{"formula": "PbIn2HgCl4", "sg": "C2/m", "xc": "r2SCAN", "mean distance from Cl to its 2 nearest neighbours [Å]": 2.924}